Computed values

bare RuAl(110) surface, C atom (bonded to H, 2 C and Ru; one of 4 alike) of intact adsorbed tricarbonyl(1,3-cyclohexadiene)ruthenium, coverage 1.00 per nm²
functional: PBEsol ΔSCF on r²SCAN+rVV10 geometries
remark: not checked against measurements
core-level C 1s binding-energy shift (relative to C bonded to H, 2 C and Ru in gaseous Ru(chd)(CO)3, a mean over 4 such atoms, after adding the adsorbate-free surface's work function): -1.87 eV